* Rb2MoS4 (dirubidium tetrathiomolybdate) (Pnma, no. 62): r2SCAN+rVV10 average on-site force constant of Rb 28 N/m, average on-site force constant of Mo 518 N/m, average on-site force constant of S 138 N/m
* CuTaS3 (Pnma, no. 62): r2SCAN meta-GGA average on-site force constant of Cu 108 N/m, average on-site force constant of Ta 259 N/m, average on-site force constant of S 163 N/m
* alpha-Bi(SeO3)Cl: r2SCAN meta-GGA average on-site force constant of Bi 160 N/m, average on-site force constant of Se 510 N/m, average on-site force constant of Cl 51 N/m, average on-site force constant of O 210 N/m
* Tb2O(SeO3)2 (P42/ncm, no. 138): r2SCAN meta-GGA average on-site force constant of Tb 216 N/m, average on-site force constant of Se 549 N/m, average on-site force constant of O 218 N/m
* EuPdP (P63/mmc, no. 194): r2SCAN meta-GGA average on-site force constant of Eu 77 N/m, average on-site force constant of Pd 116 N/m, average on-site force constant of P 119 N/m
* YScO3 (yttrium orthoscandate) (R-3, no. 148): r2SCAN meta-GGA average on-site force constant of Y 249 N/m, average on-site force constant of Sc 245 N/m, average on-site force constant of O 170 N/m
* Zn2MnSbO6 (P1, no. 1): r2SCAN+U average on-site force constant of Zn 155 N/m, average on-site force constant of Mn 292 N/m, average on-site force constant of Sb 553 N/m, average on-site force constant of O 215 N/m
* Pt2AuS4 (P2/m, no. 10): r2SCAN meta-GGA average on-site force constant of Pt 303 N/m, average on-site force constant of Au 54 N/m, average on-site force constant of S 178 N/m
* Fr2Ti2O5 (C2/m, no. 12): r2SCAN+U average on-site force constant of Fr 49 N/m, average on-site force constant of Ti 473 N/m, average on-site force constant of O 198 N/m
* Cs4KLiFe2F12 (R-3m): r2SCAN+U average on-site force constant of Cs 32 N/m, average on-site force constant of K 69 N/m, average on-site force constant of Li 58 N/m, average on-site force constant of Fe 350 N/m, average on-site force constant of F 91 N/m
* ordered Mg0.5Cd0.5S (I-42d, no. 122): r2SCAN meta-GGA average on-site force constant of Mg 112 N/m, average on-site force constant of Cd 96 N/m, average on-site force constant of S 126 N/m
* SrSb2F12 (P-1, no. 2): r2SCAN+rVV10 average on-site force constant of Sr 76 N/m, average on-site force constant of Sb 809 N/m, average on-site force constant of F 166 N/m